Pt6GeSi5 (space group Pm) | GGA-PBE | mean interatomic distance between platinum and its 6 nearest neighbouring atoms 2.550 Å
Pt$_{4}$S$_{3}$Se$_{3}$Te$_{2}$ (space group Pm, monoclinic) | GGA-PBEsol | mean interatomic distance between platinum and its 6 nearest neighbouring atoms 2.511 Å